DFT results

Task: estimate the r2SCAN+rVV10 result for orthorhombic SnS (P212121, orthorhombic).
Answer: energy spacing of the two uppermost valence bands 0.00 eV

Q: What does DFT-r2SCAN give for cubic RbPd2H (Fd-3m, cubic)?
A: The energy spacing of the two uppermost valence bands is 0.00 eV.

Task: estimate the r2SCAN+rVV10 result for C30H36S4 (P-1).
Answer: energy spacing of the two uppermost valence bands 0.73 eV

Q: What does DFT-r2SCAN give for Y2(CN2)3 (C2/m)?
A: The energy spacing of the two uppermost valence bands is 0.45 eV.

Q: What does DFT-r2SCAN give for Pb6In10S21 (C2/m)?
A: The energy spacing of the two uppermost valence bands is 0.11 eV.

Task: estimate the r2SCAN+rVV10 result for orthorhombic Na4BaBr6 (Cmcm, orthorhombic).
Answer: energy spacing of the two uppermost valence bands 0.00 eV

Q: What does DFT-r2SCAN give for orthorhombic LiCuCO3 (Ibca, orthorhombic)?
A: The energy spacing of the two uppermost valence bands is 0.00 eV.

Q: What does r2SCAN+rVV10 give for Rb6CaI8 (R-3)?
A: The energy spacing of the two uppermost valence bands is 0.00 eV.

Task: estimate the r2SCAN+rVV10 result for trigonal CsSrSmBr6 (P-31c, trigonal).
Answer: energy spacing of the two uppermost valence bands 0.00 eV

Task: estimate the r2SCAN+rVV10 result for trigonal K3Sb2Cl9 (P-3m1, trigonal).
Answer: energy spacing of the two uppermost valence bands 2.03 eV

Task: estimate the r2SCAN+rVV10 result for CH3NH3AsO2·H2O (P21).
Answer: energy spacing of the two uppermost valence bands 0.76 eV

Task: estimate the DFT-r2SCAN result for triclinic La2SiO4(CN2) (P-1, triclinic).
Answer: energy spacing of the two uppermost valence bands 0.14 eV

Q: What does r2SCAN+rVV10 give for triclinic C16H12N2S3 (P-1, triclinic)?
A: The energy spacing of the two uppermost valence bands is 0.05 eV.

Task: estimate the r2SCAN+rVV10 result for rhombohedral Li4TbDy3Te8 (R-3m, rhombohedral).
Answer: energy spacing of the two uppermost valence bands 0.00 eV

Q: What does DFT-r2SCAN give for huntite-type YSc3(BO3)4?
A: The energy spacing of the two uppermost valence bands is 0.14 eV.

Q: What does r2SCAN+rVV10 give for monoclinic C3H9BF3P (P21/m, monoclinic)?
A: The energy spacing of the two uppermost valence bands is 0.00 eV.

Task: estimate the DFT-r2SCAN result for trigonal CsLiPbF6 (P312, trigonal).
Answer: energy spacing of the two uppermost valence bands 0.00 eV

Q: What does r2SCAN+rVV10 give for K2NaScAs2 (Ibam)?
A: The energy spacing of the two uppermost valence bands is 0.66 eV.

Q: What does r2SCAN+rVV10 give for tetragonal KGaPo2 (I4/mcm, tetragonal)?
A: The energy spacing of the two uppermost valence bands is 0.08 eV.

Task: estimate the DFT-r2SCAN result for triclinic CaAgP3O9 (P-1, triclinic).
Answer: energy spacing of the two uppermost valence bands 0.03 eV

Task: estimate the r2SCAN+rVV10 result for C18H15Cl2N3O2 (P-1).
Answer: energy spacing of the two uppermost valence bands 0.00 eV

Task: estimate the r2SCAN+rVV10 result for orthorhombic KScCl4 (Pbcn, orthorhombic).
Answer: energy spacing of the two uppermost valence bands 0.00 eV

Task: estimate the r2SCAN+rVV10 result for triclinic C12H12F4O8Zn (P-1, triclinic).
Answer: energy spacing of the two uppermost valence bands 0.17 eV

Task: estimate the r2SCAN+rVV10 result for monoclinic C4H3N5 (P21/c, monoclinic).
Answer: energy spacing of the two uppermost valence bands 0.00 eV